Computed values

HgZn6Te7 [I-4m2, No. 119] / Stillinger-Weber (force field) / lowest optical phonon frequency at Γ (imaginary shown as negative) 27.51 cm-1
ordered Ge2.5Si1.5C3 [Cm, No. 8], (001)-plane biaxial strain: +2%, cell clamped out of plane / PBEsol / theoretical band gap 0.00 eV
CaRhCoP2 [I-4m2], at 12 GPa / r2SCAN / electronic DOS in a window of about ±0.2 eV centered on the Fermi energy 0.427 states/eV per atom / electron spin polarization in an energy window around E_F 22.37 % / maximum local spin moment 0.873 μB
Mg3Y3RhCuZn [P-62c] / GAM (remark: doubtful: it includes the strain energy of another functional's geometry) / E_f -0.23 eV per atom
MgInSnSb [P4mm, No. 99], +1.5% uniaxial deformation along [001], cell otherwise fixed / PBEsol / theoretical band gap 0.00 eV
Ta4Co3Ni [Amm2, No. 38] / PBEsol / electronic DOS in a window of about ±0.2 eV centered on the Fermi energy 0.887 states/eV per atom
LiNi5 [R32], no spin / TM / theoretical band gap 0.00 eV
Pb2TiSnO6 [P4/mmm] / r2SCAN / V/N 12.9 Å³ per atom
Zr2PtIr3Si4 [P-4m2, No. 115] / r2SCAN / bulk elastic modulus 220 GPa
β-GaS [P6_3/mmc, No. 194], 2 GPa / HSE06+D3 / volume strain ε_V -5.993 %
LaGe [Cmcm, No. 63] / r2SCAN / shear sound speed (polycrystalline) 2.487 km/s / Debye temperature Θ_D from the average sound velocity 273.6 K
YRh2B2C [I4/mmm, No. 139], 10 GPa / r2SCAN (remark: without LO-TO splitting) / ω_max(Γ) 1340 cm-1
Cd2Hg3ZnSe6 [Cm, No. 8], 4 GPa / r2SCAN / V/N 26.4 Å³ per atom
TaCoPtAl [F-43m, No. 216] / vdW-DF-cx / net magnetic moment μ 0.29 μB/atom
RbLaSe2 [R-3m, No. 166] / GW (G0W0@PBEsol) / theoretical band gap 3.18 eV
BaGe3O4 [P-62c], +2.4% biaxial strain in the (10-10) plane / PET-OMat-S (machine-learned potential) / V/N 18.2 Å³ per atom